First-principles data

oxygen vacancy in an O-rich Mo(110)/a-Al2O3/Mo(110) stack (6.2 additional O per nm²), N = 8.9×10¹³ cm⁻², a-Al2O3 site coordinated to 3 Al, 3.7 Å from the electrode's outermost plane at interface 1 by hybrid DFT (HSE06) (remark: one site in one model) -> shortest distance across the vacancy, Al-Al 2.69 Å